With PBE+D3(BJ), we obtain for GeSSe [Cc, #9] (remark: doubtful: it includes the strain energy of another functional's geometry) a total energy with respect to the I212121-ordered phase of -0.136 meV/atom.

Calculations on AgGaSSe [P1, #1] (P1 order with 67% unlike pairs) with r2SCAN meta-GGA (remark: doubtful: it includes the strain energy of another functional's geometry) yield a total energy with respect to the I212121-ordered phase of -1.118 meV/atom.